Calculations on the O(Cl) defect in rock-salt KCl [Fm-3m] (with 6.25% oxygen) with DFT-PBEsol yield a net spin magnetic moment per cell of 1 μB and a largest atomic spin magnetic moment of 0.525 μB. Calculations on the Li(i)⁰ defect in Sr2ScRuO6 [R-3] (30 atoms per supercell) with vdW-DF-C09 (remark: not the ground state) yield a net spin magnetic moment per cell of 7.989 μB and a largest atomic spin magnetic moment of 1.668 μB. Calculations on the Ga(Sn) defect in RbSn2Cl5 [I4/mcm] (with 25% gallium) with DFT (LDA) yield a net spin magnetic moment per cell of 1 μB and a largest atomic spin magnetic moment of 0.222 μB. With DFT-HSE06, we obtain for the Al(W) defect in 2H-WTe2 [P6_3/mmc] (1 out of 8) (remark: doubtful) a net spin magnetic moment per cell of 0.000 μB and a largest atomic spin magnetic moment of 0.000 μB.